Calculated properties

Q: What does DFT-PBEsol give for BaTa2O6 (barium metatantalate) (P-31m)?
A: The Debye temperature ΘD from the average sound velocity is 309.6 K.

Task: estimate the PET-OMAD-S (machine-learned potential) result for ordered Ge0.125Si0.875 (Pmm2).
Answer: Debye temperature ΘD from the average sound velocity 512.2 K

Q: What does DFT-PBEsol give for AlNiMoTi (F-43m)?
A: The Debye temperature ΘD from the average sound velocity is 414.1 K.

Q: What does DFT-PBEsol give for Mg3PdIr2 (Cmmm)?
A: The Debye temperature ΘD from the average sound velocity is 338.1 K.

Q: What does DFT-r2SCAN give for SnRuBa2O6 (P4/mmm) (remark: doubtful)?
A: The Debye temperature ΘD from the average sound velocity is 516.1 K.

Task: estimate the DFT-PBEsol result for LiRb5O6 (Imm2).
Answer: Debye temperature ΘD from the average sound velocity 188.8 K

Q: What does DFT-PBEsol give for Sr4As2BrI (R-3m)?
A: The Debye temperature ΘD from the average sound velocity is 209.5 K.

Q: What does DFT-PBEsol give for CaMnSe2O8 (C2/m)?
A: The Debye temperature ΘD from the average sound velocity is 368.0 K.

Task: estimate the MACE-MPA-0 (machine-learned potential) result for Al3NP2 (Imm2).
Answer: Debye temperature ΘD from the average sound velocity 594.8 K

Task: estimate the DFT-PBEsol result for SnNaAs (P3m1).
Answer: Debye temperature ΘD from the average sound velocity 211.1 K

Q: What does DFT-PBEsol give for Mg2CoZn2In (C2/m)?
A: The Debye temperature ΘD from the average sound velocity is 376.5 K.

Q: What does DFT-HSE06 give for Al4NP2Sb (P-4m2)?
A: The Debye temperature ΘD from the average sound velocity is 478.9 K.

Task: estimate the DFT-PBEsol result for ZnCd2MgSe4 (P-42m).
Answer: Debye temperature ΘD from the average sound velocity 211.6 K

Task: estimate the DFT-r2SCAN result for scheelite-type BaWO4 (I41/a) (started as C2/c).
Answer: Debye temperature ΘD from the average sound velocity 264.3 K

Q: What does DFT-PBEsol give for BaInAlTe4 (P4/nbm)?
A: The Debye temperature ΘD from the average sound velocity is 155.3 K.

Q: What does MACE-MPA-0 (machine-learned potential) give for Rh4PtIr3 (R-3m)?
A: The Debye temperature ΘD from the average sound velocity is 424.8 K.

Q: What does DFT-PBEsol give for Mg3Ba3Sb2AsH3 (R3)?
A: The Debye temperature ΘD from the average sound velocity is 270.2 K.

Q: What does DFT-PBEsol give for HfCuInSe3 (Cmcm)?
A: The Debye temperature ΘD from the average sound velocity is 218.9 K.

Q: What does DFT-PBEsol give for AgZrSi (P-6m2)?
A: The Debye temperature ΘD from the average sound velocity is 377.5 K.

Q: What does DFT-PBEsol give for SrBa2S3 (P-3m1)?
A: The Debye temperature ΘD from the average sound velocity is 275.9 K.

Task: estimate the DFT (LDA) result for ordered Sr0.5Ca0.5O2 (C2).
Answer: Debye temperature ΘD from the average sound velocity 457.6 K

Q: What does DFT-PBEsol give for Li2CsSb (R-3m)?
A: The Debye temperature ΘD from the average sound velocity is 192.8 K.

Q: What does PET-OMat-S (machine-learned potential) give for VRbOCl4 (C2) (remark: doubtful: it relaxed to a cell whose proportions differ from the given one's by over 8%)?
A: The Debye temperature ΘD from the average sound velocity is 116.7 K.

Task: estimate the DFT-PBEsol result for Cd3ZnS2Te2 (Cm).
Answer: Debye temperature ΘD from the average sound velocity 198.6 K